Simulation summary

| Compound | Space group | System | Method | Remark | Result |
|---|---|---|---|---|---|
| m-hafnium(IV) oxide | - | yttrium substituting for hafnium (YHf), total magnetic moment 1 μB for q = 0 and 0 μB for q = -1 | HISS + one-dimensional multiphonon theory with HSE06 coupling | the same atoms are lower as another defect; the host also self-traps holes; from an extrapolated curve; near or past the s-wave limit, so it only shows fast capture; such values missed their lab check badly, and real capture can be far faster | hole capture cross section by direct multiphonon emission at room temperature for the defect in charge state -1 1.5e-12 cm² |
| 4H-SiC | P63mc | O on C's site next to a vacancy of Si, on the hexagonal site of C and the quasi-cubic site of Si, net spin 1 μB at charge -1 and 0 μB at charge -2 | r²SCAN + one-dimensional multiphonon theory with HSE06 coupling | the carrier changes its orbital on the way; from an extrapolated curve; other routes probably dominate; such values missed their lab check badly, and real capture can be far faster | hole capture cross section by direct multiphonon emission at room temperature for the defect in charge state -2 2.8e-23 cm² |
| beta-trisilicon tetranitride | - | nitrogen vacancy (VN), 3-coordinate N site, mean N–Si bond length 1.74 Å, spin-only moments 1 μB (charge 0) and 0 μB (charge -1), charge 0 in a higher-lying local minimum | DD-r²SCAN + one-dimensional multiphonon theory with HSE06 coupling | other routes probably dominate; such values missed their lab check badly, and real capture can be far faster | hole capture cross section by direct multiphonon emission at room temperature for the defect in charge state -1 4e-24 cm² |